Computed values

- amorphous gallium zinc oxide with an atomic Ga:Zn ratio of 1:1, O atom (bonded to 2 Ga and 1 Zn; 3.17 Å from the defect) at an O vacancy holding one H (charge +1; as H on metal; the missing O was bonded to 2 Ga and 1 Zn; nearest metals Ga at 1.8 Å, Zn at 2.0 Å, Ga at 3.1 Å, Ga at 3.5 Å and Zn at 3.6 Å): HSE06 on r²SCAN geometries (remark: such values missed their lab check; a learned potential made the glass) quadrupole coupling C_Q of ¹⁷O 4.89 MHz
- amorphous indium gallium oxide with an atomic In:Ga ratio of 2:1, O atom (bonded to 2 In and 1 Ga; to 3 In and 1 Ga without the defect; 3.46 Å from the defect) at an O vacancy holding one H (charge -1; as H on metal; the missing O was bonded to 2 In and 1 Ga; nearest metals Ga at 1.5 Å, In at 2.0 Å, In at 2.6 Å, In at 3.2 Å and Ga at 3.2 Å): r2SCAN (remark: such values missed their lab check; a learned potential made the glass; it may ionize in a larger cell; metals trap two of the electrons, and in HSE06 such forms are almost never as stable as charge +1) quadrupole coupling C_Q of ¹⁷O 3.63 MHz, field-gradient asymmetry η 0.45
- amorphous indium zinc oxide with an atomic In:Zn ratio of 5:1, O atom (bonded to 3 In and 1 Zn at 1.98 to 2.28 Å), defect-free, quenched sample 5: LAK on r²SCAN geometries (remark: such values missed their lab check; a learned potential made the glass) quadrupole coupling C_Q of ¹⁷O 1.47 MHz
- amorphous mixed oxide of indium, gallium and zinc in the atomic proportions 4:1:1, O atom (bonded to 3 In; 2.49 Å from the defect) at interstitial H (charge +1; as a hydroxyl; nearest metals In at 2.6 Å, In at 2.7 Å, In at 2.7 Å, In at 3.0 Å and In at 3.1 Å): r2SCAN (remark: such values missed their lab check; a learned potential made the glass) quadrupole coupling C_Q of ¹⁷O 5.53 MHz, field-gradient asymmetry η 0.34
- amorphous indium gallium oxide with an atomic In:Ga ratio of 3:1, O atom (bonded to 2 In and 1 Ga at 1.82 to 2.25 Å), defect-free, quenched sample 7: r²SCAN with semicore states (remark: such values missed their lab check; a learned potential made the glass) quadrupole coupling C_Q of ¹⁷O 5.07 MHz
- amorphous mixed oxide of indium, gallium and zinc in the atomic proportions 2:1:3, O atom (neighbours Zn at 1.94 Å (which has 4 O), Ga at 2.01 Å (5 O), Zn at 2.12 Å (4 O), In at 2.33 Å (6 O); 3.14 Å from the defect) at an O vacancy (charge +2; the missing O was bonded to 2 Ga and 2 Zn; nearest metals Ga at 1.9 Å, Zn at 2.4 Å, Ga at 2.4 Å, Zn at 2.5 Å and Zn at 3.6 Å): LAK on r²SCAN geometries (remark: such values missed their lab check; a learned potential made the glass; includes a lasting rearrangement of the glass) quadrupole coupling C_Q of ¹⁷O -3.20 MHz, field-gradient asymmetry η 0.51
- amorphous indium zinc oxide with an atomic In:Zn ratio of 2:1, O atom (bonded to 2 In and 2 Zn at 1.99 to 2.25 Å), defect-free, quenched sample 8: LAK on r²SCAN geometries (remark: such values missed their lab check; a learned potential made the glass) quadrupole coupling C_Q of ¹⁷O 4.19 MHz
- In₂O₃ with an amorphous structure, O atom (bonded to 4 In at 2.13 to 2.20 Å), defect-free, quenched sample 7: r²SCAN with semicore states (remark: such values missed their lab check; a learned potential made the glass) quadrupole coupling C_Q of ¹⁷O -1.13 MHz
- amorphous mixed oxide of indium, gallium and zinc in the atomic proportions 5:1:6, O atom (bonded to 4 Zn; 2.95 Å from the defect) at an O vacancy with one H 2.5 Å away (charge -1; as H on metal; the missing O was bonded to 2 In and 2 Zn; the metals nearest to the vacant site are In at 1.6 Å, In at 1.9 Å, In at 2.5 Å, Zn at 2.5 Å and Zn at 2.8 Å): r2SCAN (remark: such values missed their lab check; a learned potential made the glass; it may ionize in a larger cell; metals trap two of the electrons, and in HSE06 such forms are almost never as stable as charge +1; includes a lasting rearrangement of the glass) quadrupole coupling C_Q of ¹⁷O -3.76 MHz, field-gradient asymmetry η 0.57
- amorphous gallium zinc oxide with an atomic Ga:Zn ratio of 2:1, O atom (bonded to 2 Ga and 1 Zn; 2.96 Å from the defect) at an O vacancy holding one H (charge +1; as H on metal; the missing O was bonded to 2 Ga and 1 Zn; nearest metals Zn at 1.7 Å, Ga at 1.8 Å, Ga at 3.1 Å, Ga at 3.3 Å and Ga at 3.3 Å): LAK on r²SCAN geometries (remark: such values missed their lab check; a learned potential made the glass) quadrupole coupling C_Q of ¹⁷O 5.08 MHz
- amorphous In-Ga-Zn oxide (In:Ga:Zn = 2:3:1), O atom (bonded to 1 In, 1 Ga and 1 Zn; 2.84 Å from the defect) at an O vacancy holding two H (charge +2; as one H on metal and a hydroxyl; the missing O was bonded to 1 In and 2 Ga; nearest metals Ga at 1.9 Å, In at 2.1 Å, Ga at 2.5 Å, In at 3.1 Å and Ga at 3.5 Å): LAK on r²SCAN geometries (remark: such values missed their lab check; a learned potential made the glass) quadrupole coupling C_Q of ¹⁷O 4.95 MHz
- amorphous gallium zinc oxide with an atomic Ga:Zn ratio of 1:2, O atom (bonded to 1 Ga and 2 Zn; 2.50 Å from the defect) at an O vacancy (charge 0; the missing O was bonded to 2 Ga and 1 Zn; nearest metals Zn at 1.5 Å, Ga at 1.9 Å, Ga at 2.4 Å, Ga at 2.9 Å and Zn at 3.2 Å): LAK on r²SCAN geometries (remark: such values missed their lab check; a learned potential made the glass; includes a lasting rearrangement of the glass) quadrupole coupling C_Q of ¹⁷O 4.22 MHz
- amorphous In-Ga-Zn oxide (In:Ga:Zn = 2:1:2), O atom (bonded to 2 Ga and 2 Zn; 3.45 Å from the defect) at an O vacancy (charge 0; the missing O was bonded to 1 In, 1 Ga and 1 Zn; nearest metals Ga at 1.7 Å, Zn at 1.8 Å, Zn at 2.6 Å, In at 2.9 Å and Ga at 3.7 Å): r2SCAN (remark: such values missed their lab check; a learned potential made the glass) quadrupole coupling C_Q of ¹⁷O -2.45 MHz, field-gradient asymmetry η 0.72
- amorphous indium zinc oxide with an atomic In:Zn ratio of 1:1, O atom (bonded to 2 In and 2 Zn; 3.56 Å from the defect) (the higher in coupling of 2 such) at an O vacancy (charge +2; the missing O was bonded to 1 In and 2 Zn; nearest metals Zn at 2.0 Å, Zn at 2.1 Å, In at 2.2 Å, Zn at 3.4 Å and Zn at 3.6 Å): r2SCAN (remark: such values missed their lab check; a learned potential made the glass; the sign means little, as η is near 1) quadrupole coupling C_Q of ¹⁷O 2.64 MHz, field-gradient asymmetry η 0.90
- amorphous In-Ga oxide (In:Ga = 1:5), O atom (bonded to 1 In and 2 Ga; 2.62 Å from the defect) at interstitial H (charge -1; as a hydroxyl; nearest metals Ga at 2.6 Å, Ga at 2.6 Å, Ga at 2.7 Å, Ga at 2.8 Å and Ga at 3.0 Å): r2SCAN (remark: such values missed their lab check; a learned potential made the glass; metals trap two of the electrons, and in HSE06 such forms are almost never as stable as charge +1; includes a lasting rearrangement of the glass; the sign means little, as η is near 1) quadrupole coupling C_Q of ¹⁷O 5.09 MHz, field-gradient asymmetry η 0.98
- amorphous indium zinc oxide with an atomic In:Zn ratio of 1:5, O atom (bonded to 1 In and 3 Zn; 2.73 Å from the defect) (the lower in coupling of 2 such) at interstitial H (charge -1; as H on metal; nearest metals Zn at 1.6 Å, Zn at 1.9 Å, Zn at 2.1 Å, Zn at 3.0 Å and Zn at 3.1 Å): HSE06 on r²SCAN geometries (remark: such values missed their lab check; a learned potential made the glass; usually not the lowest form at this charge) quadrupole coupling C_Q of ¹⁷O 2.17 MHz